Computed values

r²SCAN predicts that AlGa2N2P [Imm2] (remark: without LO-TO splitting) has a highest phonon wavenumber at q = 0 (without LO–TO splitting) of 666 cm^-1.

r²SCAN predicts that Cu3NbS2Te2 [Cmm2] (remark: without LO-TO splitting) has a highest phonon wavenumber at q = 0 (without LO–TO splitting) of 418 cm^-1.

r2SCAN+D3(BJ) predicts that AgH4MoNS4 [I-4] (remark: without LO-TO splitting) has a highest phonon wavenumber at q = 0 (without LO–TO splitting) of 3374 cm^-1.

rVV10 predicts that Pt2TaSSe5 [P3m1] (-1.6% biaxial strain in the (0001) plane) (remark: without LO-TO splitting) has a highest phonon wavenumber at q = 0 (without LO–TO splitting) of 306 cm^-1.